First-principles data

Compound & Symmetry & System & Method & Remark & net spin within the atom's Voronoi cell [electrons] & s-orbital spin population in the atom's PAW sphere [electrons] & N$_p$↑ − N$_p$↓ in the atom's PAW sphere [electrons] & d contribution to the site's PAW-sphere spin magnetisation [electrons] & f-orbital spin population in the atom's PAW sphere [electrons] \\
\hline
HfO2 & Pca21 & Zr on Hf's site, charge -1, spin 1/2, about C1 symmetry, nucleus: Zr with 7 O at 2.10 to 2.29 Å, part of the defect and with the most spin & HSE06 hybrid DFT & the electron may be partly the host's own & 0.476 & 0.040 & 0.001 & 0.347 & 0.001 \\